First-principles data

According to vdW-DF-cx, spinel ZnGa2O4 (space group Fd-3m) has an average volume per atom of 10.5 Å3/atom.
According to DFT (PBE), wolframite-type MgWO4 has a highest Γ-point phonon frequency including LO-TO splitting of 885 cm^-1.